formula, symmetry, theory, N(E) within ~0.4 eV of EF [states/eV per atom], highest Γ-point phonon frequency of the simulation cell [cm-1], ΔE relative to the F-43m configuration [meV per atom]
BaSrZrTaO6, "P4/nmm, No. 129", DFT-PBEsol, 0.189, 796.9, -3.408